Zn3TeS2 (Cc), Li on Zn's site, site 4a at 0.04 0.24 0.5 | DD-RSH-CAM (remark: further charges may be stable) | E(0/-) - E_VBM 0.50 eV | E_CBM - E(0/-) 2.58 eV